DFT results

## Ta₂ZrN₃ in P-6
PET-OMat-S (machine-learned potential) results
V/N: 12 Å^3/atom